Crystal & Space group & Functional & Remark & Maximum zone-center phonon frequency (no LO-TO splitting) [cm^-1] \\
\hline
TaW$_4$ & I4/mmm & GGA-PBEsol & without LO-TO splitting & 214 \\